Computed values

With DFT (r2SCAN), we obtain for the (110) surface of Ti2Ag (space group I4/mmm) (12.1 Å film) a density of states within about 0.2 eV of the Fermi level of 1.266 states/eV per atom.